First-principles data

Q: What does r2SCAN+D3(BJ) give for a (10-10) slab of magnesium monosulfide (MgS) (space group P63mc) (6.9 Å thick film) (remark: doubtful: it includes the strain energy of another functional's geometry)?
A: The surface energy per unit area is 0.83 J m-2.

Task: estimate the DFT-PBEsol result for the (001) surface of PtNiZn3 (space group C2/c) (6.4 Å film).
Answer: surface energy per unit area 1.42 J m-2

Task: estimate the optB86b-vdW result for a (101) slab of SrPd4Si4 (space group I4/m) (8.0 Å thick film) (remark: doubtful: it includes the strain energy of another functional's geometry).
Answer: surface energy per unit area 1.40 J m-2

Q: What does r2SCAN+SOC give for a (100) slab of Ga2AlN2P (space group Imm2) (8.5 Å thick film) (remark: doubtful: it includes the strain energy of another functional's geometry)?
A: The surface energy per unit area is 1.06 J m-2.

Task: estimate the PET-OMat-S (machine-learned potential) result for a (10-10) slab of CaHgSn (space group P63mc) (4.2 Å thick film).
Answer: surface energy per unit area 0.69 J m-2

Q: What does DFT (LDA) give for a (010) slab of Sc3PTe (space group P21/m) (5.8 Å thick film) (remark: doubtful: it includes the strain energy of another functional's geometry)?
A: The surface energy per unit area is 1.45 J m-2.

Q: What does DFT-r2SCAN give for the (100) surface of YWN3 (space group Ama2) (5.6 Å film)?
A: The surface energy per unit area is 1.59 J m-2.

Task: estimate the DFT-PBEsol result for a (100) slab of strontium titanium oxide (SrTiO3) (space group P21/m) (10.8 Å thick film).
Answer: surface energy per unit area 0.90 J m-2

Task: estimate the DFT-r2SCAN result for the (100) surface of BaCuAlSi2 (space group I-4m2) (6.5 Å film).
Answer: surface energy per unit area 0.85 J m-2

Task: estimate the N12 result for the (100) surface of BaCaTe4 (space group P4/nbm) (10.3 Å film) (remark: doubtful: it includes the strain energy of another functional's geometry).
Answer: surface energy per unit area 0.36 J m-2

Q: What does r2SCAN+rVV10 give for a (110) slab of Mg3ScNi4 (space group P4/mmm) (6.5 Å thick film)?
A: The surface energy per unit area is 1.61 J m-2.

Q: What does PET-OMat-S (machine-learned potential) give for a (10-10) slab of HfMo2N3 (space group P6322) (4.3 Å thick film)?
A: The surface energy per unit area is 2.14 J m-2.

Q: What does SCAN+rVV10 give for the (110) surface of Cs5AuBr4 (space group I4/mmm) (14.4 Å film) (remark: doubtful: it includes the strain energy of another functional's geometry)?
A: The surface energy per unit area is 0.14 J m-2.

Q: What does r2SCAN+SOC give for a (010) slab of Ag2CuAl2 (space group Imm2) (5.6 Å thick film) (remark: doubtful: it includes the strain energy of another functional's geometry)?
A: The surface energy per unit area is 1.28 J m-2.

Task: estimate the r2SCAN+D3(BJ)-ATM result for a (110) slab of Hf3ZnO (space group Cmcm) (6.4 Å thick film).
Answer: surface energy per unit area 2.26 J m-2

Task: estimate the HISS result for the (100) surface of Au3Ag4 (space group C2/m) (12.3 Å film) (remark: doubtful: it includes the strain energy of another functional's geometry).
Answer: surface energy per unit area 1.02 J m-2